Simulation summary

Formula & Functional & Remark & Result & experiment \\
\hline
P42/mnm IrO2(101) on P312 SrGeTeO6(11-20) & r2SCAN+rVV10 & - & shortest interfacial contact distance 1.96 Å; dipole potential step across the interface -0.927 eV & - \\
Pnma Ca2Sn(001) on R-3m RbSmSe2(11-20) & r2SCAN+rVV10 with HSE06 band edges & 4f levels left out & VBM of Ca$_2$Sn relative to RbSmSe$_2$ 2.63 eV; CBM of Ca$_2$Sn relative to RbSmSe$_2$ 0.494 eV & - \\
Ag on a Si(100) substrate & r2SCAN with HSE06 band edges & - & E$_c$ − E$_F$ at the interface 0.666 eV; E$_F$ − E$_v$ at the interface 0.453 eV & Ag on Si: Schottky barrier for electrons 0.78 eV (single crystal, (111) face, 298 K, flat-band barrier, unreconstructed (1x1) interface, C-V), Schottky barrier for holes 0.54 eV (300 K) \\
orthorhombic Si$_2$N$_2$O(010) covered by monoclinic MoO$_2$(100), fit 3 & r2SCAN+rVV10 & - & shortest interfacial contact distance 1.66 Å; dipole potential step across the interface -1.57 eV & - \\